DFT results

Calculations on HCO adsorbed on the (0001) surface of ruthenium precovered with 1.3 cod per nm² (1.59 nm² cell, cod: 1,5-cyclooctadiene) with optB88-vdW//rev-vdW-DF2 (remark: the same calculation in rev-vdW-DF2 missed its lab check on clean surfaces; an adsorbed state may be short-lived; the clean surface's cell may differ in width) yield a change in adsorption energy from the clean surface (positive if weaker) of -0.04 eV.